Simulation summary

We ran scalar-relativistic ωB97M-V on an isolated neutral Al–Pb atom pair (head-on impact, CM-frame energies, lowest electronic state obtained) (remark: not checked against measurements) and found that its turning-point distance for a collision energy of 300 eV is 0.826 angstrom, its turning-point distance for a collision energy of 1000 eV is 0.579 angstrom and its turning-point distance for a collision energy of 3000 eV is 0.402 angstrom.
When the Si–Si bond-breaking reaction of F⁻ with Si(GeH3)2(OH)-SiH3, a cluster model for SiGe, in water (microsolvated by 3 extra waters, 1 mol/L etchant, associative route, not the most favorable path found) is calculated with PBE0-D3(BJ)/SMD//B3LYP-D4 (remark: this method missed its lab check), the ΔG‡(25 °C, largest rise from reactants or any earlier minimum) is 79.5 kJ/mol.